## Sr-Zn-Ga compound SrZn3Ga (I4mm), Sn incorporated on the Ga sublattice, substituted fraction x = 1/5
DFT (PBEsol) results
energy of substitution: -0.17 eV

## MgCu2SiSe4 (Pmn21), C incorporated on the Si sublattice, substituted fraction x = 1/4
r2SCAN meta-GGA results
energy of substitution: 4.10 eV

## strontium rhodium nitride Sr3RhN3 (P63/m), In incorporated on the Rh sublattice, substituted fraction x = 1/4
DFT-LDA results
remark: doubtful: it includes the strain energy of another functional's geometry
energy of substitution: 0.62 eV

## Ba3NF3 (P21/m), Se substituting for N, 1 in 4
DFT (PBEsol) results
energy of substitution: -1.45 eV

## hafnium palladium zinc germanide Hf2PdZnGe2 (Pmc21), Au incorporated on the Zn sublattice, substituted fraction x = 1/4
r2SCAN+SOC results
remark: doubtful: it includes the strain energy of another functional's geometry
energy of substitution: -0.29 eV

## stannite Cu2ZnSiS4 (I-42m), Te substituting for S, 1 in 16
DFT (PBEsol) results
energy of substitution: 1.41 eV

## Pt5S4Se3Te3 (P1), Cl substituting for S (site 4 of 4), 1 in 8
r2SCAN+D3(BJ) results
energy of substitution: 0.05 eV

## Ti2AlC MAX phase (P63/mmc), Ge substituting for C, 1 in 8
r2SCAN+SOC results
remark: doubtful: it includes the strain energy of another functional's geometry
energy of substitution: 4.25 eV